Relaxed structures from a DFT study of CF4 adsorbed on GaN(0001), with NH2 on three in four of the top Ga atoms and NH3 on the rest

They can include metastable forms and reference structures, such as a clean host or a free molecule. Learned potentials proposed many of the starting structures, and made any amorphous part.

A slab (CF4Ga48H36N60), relaxed in r2SCAN+rVV10 with the first 57 atoms held:
149
Lattice="11.0056 0 0 -5.5028 9.5311 0 0 0 29" pbc="T T F"
H 1.828 0.011 5
H -0.904 1.588 5
H 1.828 3.165 5
H 7.331 3.188 5
H 4.598 4.766 5
H 7.33 6.342 5
H 1.827 6.365 5
H -0.904 7.942 5
H 1.828 9.52 5
N 7.339 0.003 6.02
N 4.586 1.588 5.954
N 10.085 1.588 6.02
N 1.836 3.18 6.02
N 7.339 3.174 6.02
N -0.917 4.766 5.954
N 4.582 4.766 6.02
N -3.667 6.357 6.02
N 1.836 6.351 6.02
N -0.921 7.942 6.02
N 4.586 7.943 5.954
N -3.667 9.528 6.02
Ga 3.708 0.068 6.603
Ga 0.917 1.588 6.64
Ga 6.341 1.589 6.604
Ga 3.708 3.109 6.603
Ga -1.795 3.245 6.604
Ga 0.839 4.766 6.603
Ga 6.42 4.766 6.64
Ga -1.795 6.286 6.603
Ga 3.708 6.422 6.603
Ga 0.917 7.943 6.64
Ga 6.342 7.943 6.603
Ga 3.708 9.463 6.604
N 3.668 0 8.56
N 9.171 0 8.56
N 0.917 1.589 8.56
N 6.42 1.589 8.56
N -1.834 3.177 8.56
N 3.668 3.177 8.56
N 0.917 4.766 8.56
N 6.42 4.766 8.56
N -1.834 6.354 8.56
N 3.668 6.354 8.56
N -4.586 7.943 8.56
N 0.917 7.943 8.56
Ga 1.834 0 9.198
Ga 7.337 0 9.198
Ga -0.917 1.589 9.198
Ga 4.586 1.589 9.198
Ga 1.834 3.177 9.198
Ga 7.337 3.177 9.198
Ga -0.917 4.766 9.198
Ga 4.586 4.766 9.198
Ga -3.668 6.354 9.198
Ga 1.834 6.354 9.198
Ga -0.917 7.943 9.198
Ga 4.586 7.943 9.198
N 1.836 0.004 11.145
N -0.912 1.586 11.138
N 4.586 1.587 11.146
N 1.83 3.172 11.136
N 7.337 3.183 11.138
N -0.92 4.766 11.146
N 4.592 4.764 11.136
N 1.832 6.36 11.136
N 7.334 6.354 11.145
N -0.916 7.94 11.144
N 4.588 7.945 11.146
N 1.83 9.529 11.137
Ga 9.164 0.004 11.782
Ga 0.917 1.588 11.804
Ga 6.427 1.593 11.782
Ga 3.665 3.182 11.777
Ga 9.171 3.169 11.783
Ga 0.923 4.766 11.776
Ga 6.421 4.766 11.804
Ga 3.667 6.349 11.775
Ga -1.84 6.356 11.792
Ga -4.581 7.947 11.792
Ga 0.916 7.945 11.802
Ga -1.833 9.526 11.792
N 9.156 0.005 13.723
N 0.917 1.587 13.744
N 6.432 1.6 13.723
N 3.662 3.185 13.715
N 9.175 3.162 13.724
N 0.926 4.766 13.713
N 6.422 4.767 13.743
N 3.667 6.345 13.712
N -1.844 6.35 13.746
N 0.915 7.945 13.74
N -4.584 7.955 13.746
N -1.825 9.524 13.746
Ga 4.592 1.603 14.286
Ga -0.908 4.754 14.287
Ga 4.571 7.941 14.286
Ga 1.845 0.015 14.405
Ga 7.323 0.003 14.399
Ga 10.094 1.575 14.4
Ga 1.832 3.18 14.394
Ga 7.347 3.188 14.399
Ga 4.585 4.763 14.393
Ga 1.838 6.356 14.383
Ga 7.32 6.356 14.406
Ga -0.909 7.927 14.405
N 7.178 0.069 16.312
N 1.986 0.165 16.308
N 10.104 1.413 16.314
N 4.644 1.697 16.277
N 1.734 3.198 16.307
N 7.478 3.277 16.313
N -0.854 4.66 16.279
N 4.618 4.667 16.305
N 1.896 6.426 16.294
N 7.118 6.403 16.309
N -0.848 7.731 16.309
N 4.459 7.935 16.278
H 4.691 2.702 16.538
H -0.007 4.117 16.541
H 3.566 7.472 16.535
H 5.484 1.181 16.59
H 1.841 2.221 16.588
H -1.72 4.19 16.59
H 5.408 5.252 16.59
H 0.993 6.819 16.569
H 4.484 8.918 16.594
H 8.037 0.442 16.709
H 3.785 1.286 16.65
H -0.068 1.865 16.681
H 9.348 1.969 16.707
H 7.375 2.345 16.705
H 2.556 3.645 16.703
H 6.668 3.772 16.679
H 3.817 5.15 16.702
H 1.865 5.484 16.676
H -0.781 5.609 16.655
H -3.654 7.303 16.708
H 5.245 7.396 16.651
H -1.742 7.479 16.71
H 1.646 8.652 16.676
H -2.851 9.045 16.706
H 1.118 0.087 16.827
H 7.617 5.688 16.827
H -0.478 8.519 16.829
F 2.444 7.894 19.139
F 3.129 5.84 19.171
F 1.009 6.276 19.248
C 2.212 6.683 19.621
F 2.268 6.722 20.945

A slab (CF4Ga48H36N60), relaxed in r2SCAN+rVV10 with the first 57 atoms held:
149
Lattice="11.0056 0 0 -5.5028 9.5311 0 0 0 29" pbc="T T F"
H 1.828 0.011 5
H -0.904 1.588 5
H 1.828 3.165 5
H 7.331 3.188 5
H 4.598 4.766 5
H 7.33 6.342 5
H 1.827 6.365 5
H -0.904 7.942 5
H 1.828 9.52 5
N 7.339 0.003 6.02
N 4.586 1.588 5.954
N 10.085 1.588 6.02
N 1.836 3.18 6.02
N 7.339 3.174 6.02
N -0.917 4.766 5.954
N 4.582 4.766 6.02
N -3.667 6.357 6.02
N 1.836 6.351 6.02
N -0.921 7.942 6.02
N 4.586 7.943 5.954
N -3.667 9.528 6.02
Ga 3.708 0.068 6.603
Ga 0.917 1.588 6.64
Ga 6.341 1.589 6.604
Ga 3.708 3.109 6.603
Ga -1.795 3.245 6.604
Ga 0.839 4.766 6.603
Ga 6.42 4.766 6.64
Ga -1.795 6.286 6.603
Ga 3.708 6.422 6.603
Ga 0.917 7.943 6.64
Ga 6.342 7.943 6.603
Ga 3.708 9.463 6.604
N 3.668 0 8.56
N 9.171 0 8.56
N 0.917 1.589 8.56
N 6.42 1.589 8.56
N -1.834 3.177 8.56
N 3.668 3.177 8.56
N 0.917 4.766 8.56
N 6.42 4.766 8.56
N -1.834 6.354 8.56
N 3.668 6.354 8.56
N -4.586 7.943 8.56
N 0.917 7.943 8.56
Ga 1.834 0 9.198
Ga 7.337 0 9.198
Ga -0.917 1.589 9.198
Ga 4.586 1.589 9.198
Ga 1.834 3.177 9.198
Ga 7.337 3.177 9.198
Ga -0.917 4.766 9.198
Ga 4.586 4.766 9.198
Ga -3.668 6.354 9.198
Ga 1.834 6.354 9.198
Ga -0.917 7.943 9.198
Ga 4.586 7.943 9.198
N 1.836 0.003 11.144
N -0.912 1.586 11.137
N 4.586 1.587 11.146
N 1.831 3.172 11.136
N 7.337 3.183 11.137
N -0.919 4.766 11.146
N 4.592 4.764 11.136
N 1.832 6.36 11.136
N 7.334 6.354 11.144
N -0.915 7.939 11.144
N 4.588 7.944 11.146
N 1.829 9.528 11.137
Ga 9.164 0.004 11.781
Ga 0.917 1.587 11.803
Ga 6.427 1.593 11.782
Ga 3.665 3.182 11.777
Ga 9.171 3.169 11.781
Ga 0.923 4.766 11.777
Ga 6.421 4.766 11.804
Ga 3.666 6.348 11.776
Ga -1.839 6.356 11.792
Ga -4.581 7.946 11.791
Ga 0.917 7.943 11.803
Ga -1.833 9.526 11.791
N 9.156 0.004 13.722
N 0.918 1.586 13.741
N 6.432 1.599 13.723
N 3.662 3.184 13.715
N 9.175 3.162 13.722
N 0.927 4.767 13.715
N 6.422 4.766 13.744
N -1.845 6.349 13.746
N 3.665 6.344 13.714
N 0.915 7.943 13.743
N -4.584 7.954 13.745
N -1.824 9.524 13.745
Ga 4.592 1.602 14.285
Ga -0.908 4.753 14.286
Ga 4.571 7.94 14.284
Ga 1.845 0.014 14.404
Ga 7.323 0.002 14.398
Ga 10.094 1.574 14.394
Ga 1.832 3.179 14.393
Ga 7.347 3.187 14.4
Ga 4.585 4.762 14.393
Ga 1.838 6.355 14.393
Ga 7.32 6.356 14.405
Ga -0.909 7.926 14.405
N 7.179 0.073 16.312
N 1.986 0.167 16.305
N 10.109 1.419 16.307
N 4.644 1.697 16.276
N 1.732 3.196 16.306
N 7.481 3.276 16.314
N -0.853 4.661 16.278
N 4.62 4.668 16.305
N 1.902 6.434 16.306
N 7.118 6.404 16.308
N -0.85 7.729 16.308
N 4.459 7.942 16.274
H 4.691 2.701 16.538
H -0.006 4.119 16.54
H 3.565 7.481 16.536
H 5.484 1.181 16.589
H 3.785 1.285 16.648
H 1.845 2.218 16.588
H -1.719 4.191 16.591
H 5.412 5.252 16.586
H 1 6.827 16.586
H 4.485 8.928 16.581
H 8.036 0.454 16.704
H -0.065 1.88 16.665
H 9.352 1.976 16.696
H 7.372 2.345 16.707
H 2.552 3.647 16.702
H 6.676 3.777 16.68
H 3.821 5.155 16.701
H 1.881 5.499 16.702
H -0.781 5.611 16.65
H -3.664 7.307 16.706
H 5.244 7.408 16.654
H -1.748 7.481 16.705
H 1.655 8.658 16.681
H -2.854 9.046 16.707
H 1.119 0.094 16.824
H 7.62 5.695 16.83
H -0.481 8.518 16.826
F 8.988 0.294 19.14
F 5.569 9.242 19.066
F -0.467 1.787 19.375
C 10.195 0.536 19.627
F 10.188 0.336 20.936

A slab (CF4Ga48H36N60), relaxed in r2SCAN+rVV10 with the first 57 atoms held:
149
Lattice="11.0056 0 0 -5.5028 9.5311 0 0 0 29" pbc="T T F"
H 1.828 0.011 5
H -0.904 1.588 5
H 1.828 3.165 5
H 7.331 3.188 5
H 4.598 4.766 5
H 7.33 6.342 5
H 1.827 6.365 5
H -0.904 7.942 5
H 1.828 9.52 5
N 7.339 0.003 6.02
N 4.586 1.588 5.954
N 10.085 1.588 6.02
N 1.836 3.18 6.02
N 7.339 3.174 6.02
N -0.917 4.766 5.954
N 4.582 4.766 6.02
N -3.667 6.357 6.02
N 1.836 6.351 6.02
N -0.921 7.942 6.02
N 4.586 7.943 5.954
N -3.667 9.528 6.02
Ga 3.708 0.068 6.603
Ga 0.917 1.588 6.64
Ga 6.341 1.589 6.604
Ga 3.708 3.109 6.603
Ga -1.795 3.245 6.604
Ga 0.839 4.766 6.603
Ga 6.42 4.766 6.64
Ga -1.795 6.286 6.603
Ga 3.708 6.422 6.603
Ga 0.917 7.943 6.64
Ga 6.342 7.943 6.603
Ga 3.708 9.463 6.604
N 3.668 0 8.56
N 9.171 0 8.56
N 0.917 1.589 8.56
N 6.42 1.589 8.56
N -1.834 3.177 8.56
N 3.668 3.177 8.56
N 0.917 4.766 8.56
N 6.42 4.766 8.56
N -1.834 6.354 8.56
N 3.668 6.354 8.56
N -4.586 7.943 8.56
N 0.917 7.943 8.56
Ga 1.834 0 9.198
Ga 7.337 0 9.198
Ga -0.917 1.589 9.198
Ga 4.586 1.589 9.198
Ga 1.834 3.177 9.198
Ga 7.337 3.177 9.198
Ga -0.917 4.766 9.198
Ga 4.586 4.766 9.198
Ga -3.668 6.354 9.198
Ga 1.834 6.354 9.198
Ga -0.917 7.943 9.198
Ga 4.586 7.943 9.198
N 1.836 0.003 11.145
N -0.912 1.586 11.138
N 4.586 1.587 11.146
N 1.831 3.172 11.136
N 7.337 3.183 11.138
N -0.92 4.766 11.146
N 4.593 4.764 11.136
N 1.832 6.36 11.136
N 7.334 6.354 11.145
N -0.916 7.94 11.144
N 4.588 7.945 11.146
N 1.83 9.529 11.137
Ga 9.164 0.005 11.782
Ga 0.917 1.588 11.804
Ga 6.427 1.593 11.782
Ga 3.665 3.182 11.777
Ga 9.171 3.169 11.783
Ga 0.923 4.766 11.775
Ga 6.421 4.766 11.804
Ga 3.668 6.349 11.774
Ga -1.84 6.356 11.792
Ga -4.581 7.947 11.792
Ga 0.916 7.945 11.801
Ga -1.833 9.526 11.792
N 9.156 0.005 13.723
N 0.917 1.587 13.744
N 6.432 1.6 13.723
N 3.662 3.185 13.715
N 9.175 3.162 13.724
N 0.926 4.766 13.712
N 6.422 4.767 13.744
N 3.667 6.345 13.711
N -1.845 6.35 13.747
N 0.914 7.946 13.739
N -4.584 7.954 13.747
N -1.825 9.524 13.746
Ga 4.592 1.603 14.286
Ga -0.908 4.754 14.287
Ga 4.57 7.941 14.286
Ga 1.844 0.015 14.406
Ga 7.323 0.003 14.399
Ga 10.093 1.575 14.4
Ga 1.832 3.18 14.393
Ga 7.346 3.188 14.4
Ga 4.585 4.763 14.393
Ga 1.838 6.356 14.381
Ga 7.32 6.356 14.406
Ga -0.909 7.927 14.406
N 7.176 0.07 16.312
N 1.986 0.165 16.308
N 10.104 1.413 16.314
N 4.643 1.698 16.277
N 1.734 3.199 16.306
N 7.478 3.277 16.314
N -0.852 4.659 16.28
N 4.616 4.669 16.306
N 1.896 6.423 16.29
N 7.118 6.403 16.309
N -0.847 7.729 16.309
N 4.457 7.934 16.278
H 4.689 2.702 16.539
H -0.006 4.117 16.542
H 3.564 7.471 16.535
H 5.483 1.182 16.59
H 3.784 1.286 16.65
H 1.84 2.221 16.588
H -1.719 4.189 16.591
H 5.407 5.252 16.591
H 0.992 6.816 16.566
H 4.482 8.919 16.593
H 8.036 0.441 16.709
H -0.068 1.864 16.681
H 9.348 1.969 16.706
H 7.373 2.344 16.705
H 2.558 3.643 16.702
H 6.67 3.774 16.679
H 3.816 5.155 16.702
H 1.864 5.481 16.668
H -0.78 5.607 16.656
H -3.656 7.304 16.708
H 5.243 7.396 16.652
H -1.742 7.476 16.709
H 1.641 8.653 16.677
H -2.852 9.045 16.706
H 1.118 0.086 16.827
H 7.617 5.689 16.828
H -0.48 8.518 16.83
F 0.865 5.843 19.145
F 3.021 6.018 19.242
F 1.792 7.799 19.185
C 1.874 6.554 19.626
F 1.813 6.555 20.95
